## clean Mo(110), surface Mo atom (bonded to 10 Mo, and to F of the adsorbate; level with the adsorbate-free surface's top heavy atom; one of 2 alike) beside intact adsorbed CF3, adsorbate coverage of 0.89 per nm²
RPBE ΔSCF on r2SCAN+rVV10 geometries results
remark: its lab check passed, but had no case like this
core-level Mo 3d5/2 binding energy (from the Fermi level, calibrated to one measured line): 227.78 eV
core-level Mo 3d5/2 binding-energy shift (relative to the substrate's own line): -0.11 eV